First-principles data

Ge(100)/Ba2CaWO6(001) by r²SCAN+rVV10 → work of separation W_sep 1.33 J/m², closest atomic contact across the interface 1.86 Å, interface dipole 2.87 eV
Cmcm YSi(111) on I4/m Ti5Se4(110) by r²SCAN+rVV10 → work of separation W_sep 1.20 J/m², closest atomic contact across the interface 2.68 Å, work function difference (YSi minus Ti5Se4) 0.0484 eV
YGe3(010)/Cu(100) by r²SCAN+rVV10 → work of separation W_sep 2.51 J/m², closest atomic contact across the interface 2.39 Å, work function difference (YGe3 minus Cu) 0.393 eV
NaBr(110)/KMnF3(110), fit 2 by r²SCAN+rVV10 → work of separation W_sep 0.744 J/m², closest atomic contact across the interface 2.07 Å, interface dipole -1.28 eV
CuCrO2(1-102)/ZnAl2Te4(100) by r²SCAN+rVV10 → work of separation W_sep 0.280 J/m², closest atomic contact across the interface 2.94 Å, interface dipole 0.242 eV
GdSb(100)/GaAs(110) by r²SCAN+rVV10 (remark: this method failed a lab check: work of separation) → work of separation W_sep 0.537 J/m²
C2/m Al2O3(100) on Fd-3m Ge(100) by r²SCAN+rVV10 → work of separation W_sep 0.344 J/m², closest atomic contact across the interface 2.83 Å, interface dipole 0.375 eV
bcc W(110)/TaRu(101) by r²SCAN+rVV10 → work of separation W_sep 6.18 J/m², closest atomic contact across the interface 2.72 Å, work function difference (W minus TaRu) 0.279 eV
F-43m CdSe(110) on F-43m ZnS(110) by r²SCAN+rVV10 → work of separation W_sep 0.261 J/m², closest atomic contact across the interface 2.51 Å, interface dipole -0.0720 eV
GeAsSe(001)/HfO2(010) (Pbca), fit 2 by r²SCAN+rVV10 → work of separation W_sep 0.567 J/m², closest atomic contact across the interface 2.63 Å, interface dipole -1.03 eV
YSF(0001)/K2PtS2(011) by r²SCAN+rVV10 → work of separation W_sep 0.744 J/m², closest atomic contact across the interface 2.46 Å, interface dipole 1.48 eV
TaTe4(100)/Cu(111) by r²SCAN+rVV10 → work of separation W_sep 1.20 J/m², closest atomic contact across the interface 2.51 Å, work function difference (TaTe4 minus Cu) -0.105 eV
KI(110)/monoclinic HfO2(10-1) by r²SCAN+rVV10 → work of separation W_sep 0.632 J/m², closest atomic contact across the interface 2.65 Å, interface dipole 0.00760 eV
KCuO2(010)/LiZnP(110) by r²SCAN+rVV10 → work of separation W_sep 0.804 J/m², closest atomic contact across the interface 1.82 Å, interface dipole -2.51 eV
NdCd(100)/Ni(100) by r²SCAN+rVV10 → work of separation W_sep 3.45 J/m², closest atomic contact across the interface 2.59 Å, work function difference (NdCd minus Ni) -2.20 eV
Fd-3m Bi2Ir2O7(111) on Fm-3m Pd(111) by r²SCAN+rVV10 → work of separation W_sep 2.40 J/m², closest atomic contact across the interface 2.09 Å, work function difference (Bi2Ir2O7 minus Pd) -1.45 eV
CuInTe2(110)/trigonal SiO2(01-11) by r²SCAN+rVV10 → work of separation W_sep 0.0665 J/m², closest atomic contact across the interface 1.99 Å, interface dipole -0.818 eV
ZrTe2(0001)/PdGe(111) by r²SCAN+rVV10 → work of separation W_sep 0.878 J/m², closest atomic contact across the interface 2.63 Å, work function difference (ZrTe2 minus PdGe) 0.455 eV
LiZnP(110)/AlInP2(100) [zincblende (110)] by r²SCAN+rVV10 → work of separation W_sep 1.83 J/m², closest atomic contact across the interface 2.39 Å, interface dipole -0.949 eV
RuAl(110) in contact with NbC(001) by r²SCAN+rVV10 → work of separation W_sep 2.99 J/m², W_adh (upper limit 2 × metal surface energy) 2.99 J/m², contact angle 83.9 deg, interface distance d_int 1.62 Å
Cd(0001) in contact with N-ended ε-TaN-structured TaN(11−21) by r²SCAN+rVV10 → work of separation W_sep 1.28 J/m², W_adh (upper limit 2 × metal surface energy) 0.919 J/m², contact angle 0 deg, interface distance d_int 2.06 Å
SrO2(001)/monoclinic BiVO4(010) by r²SCAN+rVV10 → work of separation W_sep 0.780 J/m², closest atomic contact across the interface 2.59 Å, interface dipole -0.709 eV
NiAl(110)/BaNbO3(110) by r²SCAN+rVV10 → work of separation W_sep 1.51 J/m², closest atomic contact across the interface 1.82 Å, work function difference (NiAl minus BaNbO3) 1.86 eV
Mg(0001)/LiTl(111) by r²SCAN+rVV10 → work of separation W_sep 1.22 J/m², closest atomic contact across the interface 2.84 Å, work function difference (Mg minus LiTl) 0.0636 eV
FeNi(101)/FeNi3(111) by r²SCAN+rVV10 → work of separation W_sep 5.05 J/m², closest atomic contact across the interface 2.46 Å, work function difference (FeNi minus FeNi3) -0.113 eV
LaCuOSe(102)/tetragonal BaTiO3(100) by r²SCAN+rVV10 → work of separation W_sep 1.49 J/m², closest atomic contact across the interface 1.94 Å, interface dipole -0.603 eV
PrPt2(111)/Ru(0001) by r²SCAN+rVV10 → work of separation W_sep 3.66 J/m², closest atomic contact across the interface 2.70 Å, work function difference (PrPt2 minus Ru) -1.10 eV
YTaO4(001)/Ca3BN3(110) by r²SCAN+rVV10 → work of separation W_sep 1.23 J/m², closest atomic contact across the interface 2.00 Å, interface dipole 1.82 eV
Sr3As4(110)/monoclinic Ga2O3(100), fit 2 by r²SCAN+rVV10 → work of separation W_sep 0.594 J/m², closest atomic contact across the interface 2.42 Å, interface dipole -0.810 eV
F-43m SiC(110) on I4/mmm Ba2PbO4(110), fit 2 by r²SCAN+rVV10 → work of separation W_sep 2.33 J/m², closest atomic contact across the interface 1.39 Å, interface dipole 1.02 eV
P21/c Pt5Se4(001) on P6/mmm NbAu2(10-10) by r²SCAN+rVV10 → work of separation W_sep 3.07 J/m², closest atomic contact across the interface 2.51 Å, work function difference (Pt5Se4 minus NbAu2) 1.29 eV
P63/mmc Os(0001) on I4/mmm Ca4Bi2O(001) by r²SCAN+rVV10 (remark: this method failed a lab check: work of separation) → work of separation W_sep 1.74 J/m²